Simulation summary

crystal & space group & case & theory & calculated smallest direct gap [eV] \\
\hline
ZnMg$_{2}$O$_{3}$ & No. 164 & -2.4% isotropic strain within the (0001) plane & PBE0@PBE & 5.810 \\